Simulation summary

DyTlSeTe in R3m / MACE-MPA-0 (machine-learned potential) (remark: without LO-TO splitting) / top zone-centre optical mode: 141 cm^-1